Calculated properties

| Compound | Space group | Case | Theory | Remark | Result | expt. |
|---|---|---|---|---|---|---|
| orthorhombic Sc₆Zn₄CdSi | Cmmm, orthorhombic | - | DFT (r2SCAN) | - | θD from elastic constants 379.3 K | - |
| tetragonal Sn₁₃C | I4̄m2, tetragonal | - | DFT (r2SCAN) | - | length of lattice vector a 4.487 angstrom; unit cell dimension c 44.77 angstrom; ρ_calc 5.730 g/cc; mean NN distance 2.732 angstrom; shortest Sn–neighbor distance in the first coordination shell 2.459 angstrom; longest center-to-vertex distance in the Sn coordination polyhedron 2.826 angstrom | - |
| monoclinic Ca₈CuNi₃ | Pm, monoclinic | - | SCAN+rVV10 | - | calculated electronic band gap 0.0 eV | - |
| rhombohedral Sn₄CdSe₂Te₃ | R3m, rhombohedral | - | GAM | doubtful: it relaxed to a cell whose proportions differ from the given one's by over 8% | electron effective mass m* 0.28 m_e | - |
| orthorhombic BaCuGa₂ | Cmcm, orthorhombic | - | DFT (r2SCAN) | - | DOS within ~0.2 eV of EF 0.413 states/eV per atom; arithmetic mean of the Voigt and Reuss shear moduli 27.13 GPa; E_VRH 69.38 GPa; ν_VRH 0.279; vL (polycrystal) 3.781 km s⁻¹; S-wave velocity of the polycrystalline material 2.094 km s⁻¹ | - |
| rhombohedral Cd₃Zn₂SSe₄ | R3m, rhombohedral | - | DFT (r2SCAN) | - | calculated electronic band gap 1.1 eV | - |
| orthorhombic Os₂Au₅Si | Pbam, orthorhombic | - | DFT (r2SCAN) | - | ρ_calc 17.90 g/cc; mean NN distance 2.605 angstrom; length of lattice vector a 5.651 angstrom; unit cell dimension b 11.29 angstrom; unit cell dimension c 4.053 angstrom; mean bond length between the Os site and its 12 nearest neighbours 2.847 angstrom | - |
| CaCu2O2 | I41/amd | - | DFT (r2SCAN) | - | heat of formation -1.6 eV atom⁻¹ | - |
| tetragonal UPdAs₂ | P4/nmm, tetragonal | - | DFT (PBEsol) | - | magnetic moment per atom 0.0 Bohr magnetons per atom | - |
| monoclinic Pb₁₀SSeTe₈ | C2/m, monoclinic | - | PET-OMat-S (machine-learned potential) | - | bulk modulus K 38 GPa | - |
| trigonal W₂MoS₂Se₂Te₂ | P3m1, trigonal | -3% isotropic strain within the (0001) plane | HLE17 | - | calculated electronic band gap 0.0 eV | - |
| orthorhombic CsErCdTe₃ | Cmcm, orthorhombic | [001] axis strained uniaxially by +1.5% | DFT (r2SCAN) | - | largest atomic spin magnetic moment 2.840 μB | - |
| cubic NaAu₃GeTe₄ | P4̄3m, cubic | - | DFT (PBEsol) | - | calculated electronic band gap 0.0 eV | - |
| Bi2VAsO8 | I-4 | - | SCAN | - | calculated Eg (direct) 2.694 eV | - |
| VRu2Ga | Pm-3m | - | TPSS | doubtful: it includes the strain energy of another functional's geometry | heat of formation -0.5 eV atom⁻¹ | - |
| rock-salt InN | - | - | MS0 | - | calculated Eg (direct) 1.031 eV | InN (wurtzite, P63mc): band gap = 0.69 eV (0 K) |
| trigonal Ag₂Cu₄Pt₃Sn₃ | P3m1, trigonal | - | DFT (r2SCAN) | - | DOS within ~0.4 eV of EF 0.287 states/eV per atom | - |
| tetragonal Sr₂Au₃AlSi₄ | P4̄m2, tetragonal | - | DFT (r2SCAN) | - | calculated electronic band gap 0.0 eV | - |
| tetragonal Cr₈Pt | I4/mmm, tetragonal | constrained to the V₈Pt lattice | DFT (r2SCAN) | - | mean NN distance 2.475 angstrom; mean bond length between the Cr site and its 14 nearest neighbours 2.755 angstrom | - |
| orthorhombic LaSc₂O₄ | Cmcm, orthorhombic | - | LDA (VWN) | - | calculated electronic band gap 0.0 eV | - |
| LaLuTa2N4O2 | Fmm2 | - | WC | - | calculated Eg (direct) 1.412 eV | - |
| rhombohedral La₄AuAg₂Ga | R3̄m, rhombohedral | - | DFT (PBEsol) | - | calculated electronic band gap 0.0 eV | - |
| trigonal InSnO₃ | P3̄1m, trigonal | - | DFT (PBEsol) | - | lowest ω_opt(Γ) (< 0 if imaginary) 96.49 cm^-1 | - |
| tetragonal La₂MnO₄ | I4/mmm, tetragonal | - | DFT (PBEsol) | - | optical reflectance for 589 nm light 13.61 %; refractive index at 589 nm 1.930; imaginary part of the refractive index at 589 nm 0.593; refractive index at 193 nm 2.363; imaginary part of the refractive index at 193 nm 1.362 | - |
| Sc3IrRhPb | I4/mmm | I4/mmm order with 100% unlike pairs | BEEF-vdW | - | DOS within ~0.4 eV of EF 0.602 states/eV per atom | - |
| cubic C₄H₆AuF₆N₂P | Pa3̄, cubic | [110] axis strained uniaxially by -1% | r2SCAN+D3(BJ) | - | uniaxial stress (tension positive) -0.173 GPa | - |
| monoclinic Ge₆S₃Se₂Te | Cm, monoclinic | -2.4% isotropic strain within the (001) plane | DFT (PBEsol) | - | length of lattice vector a 12.52 angstrom; unit cell dimension b 3.796 angstrom; unit cell dimension c 11.28 angstrom; ρ_calc 5.390 g/cc; mean NN distance 2.533 angstrom; shortest S–neighbor distance in the first coordination shell 2.404 angstrom | - |
| tetragonal Mg₃BN₃ | P4/mmm, tetragonal | (100) plane strained biaxially by +1.5%, remaining dimensions unchanged | GW (G0W0 from r2SCAN) | - | calculated Eg (direct) 1.964 eV | - |
| orthorhombic MnFe₈Ni₃ | Pmmm, orthorhombic | - | WC | - | DOS within ~0.4 eV of EF 1.064 states/eV per atom; spin polarization near EF -39.09 %; largest atomic spin magnetic moment 3.037 μB | - |
| spinel ZnGa₂O₄ | - | [001] axis strained uniaxially by +0.8% | PET-OMAD-S (machine-learned potential) | - | E_strained − E_unstrained 0.303 meV atom⁻¹; uniaxial stress (tension positive) 1.170 GPa | - |
| tetragonal Li₂SrGeSe₄ | I4̄2m, tetragonal | external pressure of 2 GPa | DFT (PBEsol) | - | harmonic mean of the directional hole effective masses 0.540 m_e; median optical transition energy 5.190 eV | - |
| tetragonal zircon BiVO4 | I41/amd | +2.25% uniaxial strain along [001], other dimensions held | DFT (PBEsol) | - | E_strained − E_unstrained 5.733 meV atom⁻¹; uniaxial stress (tension positive) 5.812 GPa | - |